First-principles data

Within r²SCAN+rVV10, a neutral germanium-on-lead antisite (Ge_{Pb}) in PbGe2Br6 (space group R-3m) (36-atom cell) is found to have an average outward displacement of the defect's nearest neighbors of -0.186 Å. Within DFT (PBEsol), a neutral tellurium vacancy (V_{Te}) (next to 3 Ga and 3 Ge) in InGeGaTe3 (space group P3m1) (24-atom cell) is found to have an average outward displacement of the defect's nearest neighbors of -0.021 Å and a largest atomic shift in the host crystal of 0.184 Å. N substituting for O (site 3 of 6) in CsAuI4O12 (space group C2) (8.33% N) was studied in MN15-L, where its M_tot per cell equals 1 Bohr magnetons and its largest on-site spin moment equals 0.640 Bohr magnetons. A substitutional nitrogen impurity at the sulfur site (N_{S}) (site 3 of 5) in NbW3S5Te3 (space group P3m1) (1 in 15) was studied in r²SCAN+D3(BJ) (remark: doubtful), where its electronic DOS in a window of about ±0.4 eV centered on the Fermi energy equals 0.355 states/eV per atom. ordered MoSe1.8Te0.2 (space group Cm) was studied in MACE-MPA-0+D3(BJ) (machine-learned potential), where its Hill shear modulus equals 30.94 GPa, its Hill Young's modulus EH equals 77.95 GPa and its Poisson's ratio (Hill) equals 0.260. Within WC, the (001) surface of SrGa2Al (space group Pnma) (5.7 Å film) (remark: doubtful: it includes the strain energy of another functional's geometry) is found to have a surface energy per unit area of 0.9 J/m2. The (001) surface of Rb2SbF5 (space group Cmcm) (10.2 Å film) was studied in DFT (PBEsol), where its calculated energy band gap equals 4.2 eV. Within HSEsol, MgNiSn2 (space group Cmmm) is found to have an electronic DOS in a window of about ±0.4 eV centered on the Fermi energy of 0.267 states/eV per atom. Within r²SCAN+D3(BJ), a sheet of AgPbI3 (space group Cmc21) (2 layers) is found to have a harmonic average of the effective mass of holes over crystal directions of 1.294 m₀. Within r²SCAN+rVV10, a substitutional aluminum impurity at the oxygen site (Al_{O}) in tetragonal BaO2 (space group I4/mmm) (1 in 32) is found to have a calculated largest eigenvalue gap in the neighborhood of the Fermi level of 2.086 eV and a calculated highest occupied to lowest unoccupied eigenvalue gap of 0.000 eV. tetragonal scheelite BiVO4 was studied in HISS+SOC, where its calculated largest eigenvalue gap in the neighborhood of the Fermi level equals 3.709 eV and its calculated highest occupied to lowest unoccupied eigenvalue gap equals 3.709 eV. Co substituting for Ni in Sc3Ni2Ga (space group P4/mmm) (1 in 8) was studied in DFT (r2SCAN), where its electronic DOS in a window of about ±0.4 eV centered on the Fermi energy equals 0.622 states/eV per atom. Within hybrid DFT (HSE06), Sr2UCu2S5 (space group C2/m) (remark: doubtful: it includes the strain energy of another functional's geometry) is found to have an E_form of -1.7 eV per atom. a double perovskite Sr2IrCuO6(100) slab (8.0 Å film) was studied in DFT (PBEsol) (remark: not the ground state; doubtful), where its surface energy per unit area equals 1.1 J/m2. a Mn2IrAl(110) slab (space group F-43m) (4.1 Å film) was studied in DFT (PBEsol), where its calculated energy band gap equals 0.0 eV. Cu2FeSiSe4 (space group Fmm2) was studied in SOGGA11 (remark: not the ground state), where its calculated energy band gap equals 0.0 eV. Within DFT (r2SCAN), the (001) surface of Mg2PdAu8 (space group C2/m) (12.4 Å film) is found to have a surface energy per unit area of 1.1 J/m2. a Pd2AuAg2In2(100) slab (space group C2/m) (9.1 Å film) was studied in DFT (r2SCAN), where its electronic DOS in a window of about ±0.2 eV centered on the Fermi energy equals 0.389 states/eV per atom. Within HSEsol, a Sr3Pt4Ge2(001) slab (space group C2/m) (8.5 Å film) is found to have a calculated energy band gap of 0.0 eV. A substitutional silicon impurity at the aluminum site (Si_{Al}) in Ti3ZnAl (space group C2/c) (1 in 6) was studied in HISS, where its electronic DOS in a window of about ±0.4 eV centered on the Fermi energy equals 0.675 states/eV per atom. Within HSEsol+SOC, a (10-11)-oriented film of ZrGe2O6 (about 12 Å thick (on the ordered crystal's own axes), with Se for the outermost O) is found to have a valence band maximum below the vacuum level of 6.8 eV. Within hybrid DFT (HSE06), a Ti2V2CN3(11-20) slab (space group R-3m) (4.4 Å film) (remark: doubtful: it includes the strain energy of another functional's geometry) is found to have a surface energy per unit area of 2.8 J/m2. a Sc6Sn2Si(10-10) slab (space group P-62m) (13.3 Å film) was studied in r²SCAN+SOC, where its electronic DOS in a window of about ±0.2 eV centered on the Fermi energy equals 1.342 states/eV per atom. A neutral bismuth-on-gold antisite (Bi_{Au}) (site 2 of 4) in Au8Cu4Bi (space group C2/m) (26-atom cell) was studied in DFT (PBEsol), where its electronic DOS in a window of about ±0.4 eV centered on the Fermi energy equals 0.360 states/eV per atom. Within r²SCAN+rVV10, an IrNiSi(100) slab (space group P4/nmm) (12.2 Å film) is found to have a workfunction of 5.2 eV. Pd2Cu3Ga8 (space group Cmmm) was studied in hybrid DFT (HSE06), where its calculated energy band gap equals 0.0 eV. Within DFT (r2SCAN), an IrCo5(010) slab (space group Cm) (5.1 Å film) is found to have an electronic DOS in a window of about ±0.2 eV centered on the Fermi energy of 0.841 states/eV per atom, a spin polarization ratio near the Fermi energy of -68.19 % and a largest on-site spin moment of 2.108 Bohr magnetons. A (010) film of Hf2ZrIn3 (about 13 Å thick ({110} on the underlying tetragonal axes)) was studied in DFT (r2SCAN), where its workfunction equals 4.0 eV. an Ag3Zn3Al2(010) slab (space group C2/m) (6.9 Å film) was studied in hybrid DFT (HSE06) (remark: doubtful: it includes the strain energy of another functional's geometry), where its surface energy per unit area equals 0.7 J/m2. Within hybrid DFT (HSE06), Lu substituting for Zr (site 1 of 4) in Zr5Te6 (space group P-3m1) (1 in 15) is found to have an electronic DOS in a window of about ±0.4 eV centered on the Fermi energy of 0.456 states/eV per atom. Within HSE06+D3(BJ), C substituting for S (site 3 of 3) in Ta2PdS6 (space group C2/m) (1 in 18) is found to have a ΔE_sub of 4.6 eV. Within hybrid DFT (HSE06), Zn substituting for Al (next to 2 Ir and 6 Rh) in IrRh5Al6 (space group C2/m) (1 in 18) is found to have an electronic DOS in a window of about ±0.4 eV centered on the Fermi energy of 0.177 states/eV per atom.